Simulation summary

According to HSE, CuTl$_{2}$Br$_{4}$ [P4/mmm] has a calculated bandgap energy of 1.71 eV.

At the r²SCAN level, AlMg$_{2}$ [C2/m] shows a calculated bandgap energy of 0.00 eV.

At the HSE level, HgErCsS$_{3}$ [Cmcm] (remark: 4f levels left out) shows a calculated bandgap energy of 3.06 eV.

According to HSE, Rb$_{2}$Cs$_{2}$P$_{2}$O$_{7}$ [C2/m] has a calculated bandgap energy of 6.18 eV.

According to r²SCAN, Al$_{5}$Ca$_{2}$ [C2/m] has a calculated bandgap energy of 0.00 eV.

At the HSE level, DyGdH$_{2}$Br$_{4}$ [P$\bar{6}$m2] (remark: 4f levels left out) shows a calculated bandgap energy of 4.60 eV.

At the r²SCAN level, AuRuLa$_{2}$ [P4/mmm] shows a calculated bandgap energy of 0.00 eV.

According to r²SCAN, Co2IrGa3 [P4/mmm] has a calculated bandgap energy of 0.00 eV.

According to HSE, Pd$_{2}$LaSb [R$\bar{3}$m] has a calculated bandgap energy of 0.00 eV.

According to HSE, Zr$_{2}$CeLi$_{3}$S$_{6}$ [C2/m] has a calculated bandgap energy of 0.00 eV.

According to r2SCAN+rVV10, HgZn2In2Cl6 [P-1] has a calculated bandgap energy of 1.98 eV.

At the HSE level, FeCuAgO$_{4}$ [C2/m] shows a calculated bandgap energy of 0.93 eV.

According to HSE, Tl2PuSnSe4 [P2/m] has a calculated bandgap energy of 0.00 eV.

According to r2SCAN+U, CuFeCrO4 [P4122] has a calculated bandgap energy of 1.41 eV.

According to r²SCAN, Ca2Pd6Bi [C2/m] has a calculated bandgap energy of 0.00 eV.

According to HSE, La2CuAgSi2 [P-6m2] has a calculated bandgap energy of 0.00 eV.

At the r²SCAN level, Sr2AgGa3 [Pmm2] shows a calculated bandgap energy of 0.00 eV.

At the HSE level, Sc$_{2}$IBr$_{3}$ [C2/m] shows a calculated bandgap energy of 0.64 eV.

According to HSE, α-BiSeO$_{3}$Cl has a calculated bandgap energy of 4.70 eV.

According to HSE, V$_{2}$CdO$_{6}$ [C2/m] has a calculated bandgap energy of 4.15 eV.

At the HSE level, AlCoF6 [P-1, triclinic] shows a calculated bandgap energy of 3.97 eV.

According to HSE, Pu$_{3}$PaRb$_{4}$S$_{8}$ [R$\bar{3}$m] has a calculated bandgap energy of 0.00 eV.

According to HSE, BiTeO$_{4}$F [C2/m] has a calculated bandgap energy of 3.63 eV.

According to HSE, Rh$_{3}$PtAg$_{3}$O$_{8}$ [C2/m] has a calculated bandgap energy of 2.10 eV.